DFT results

Within r²SCAN+rVV10, BaY2S4 in Pnma, #62 is found to have a per cent change in a-axis length for a unit-cell volume change of 1 per cent of 0.43, an axial strain εb (%) at a volume strain of 1% of 0.28 and a percent expansion of the c axis for 1% volume expansion of 0.29.